Calculated properties

Formula & Space group & Case & Functional & Calculated bandgap energy [eV] \\
\hline
HfMo₂N₂Ti & Pm & under +4.5% shear between [001] and [010] & PBEsol & 0.0 \\
La2IrO5 & I4/m & at 2.5 GPa & SOGGA & 0.0 \\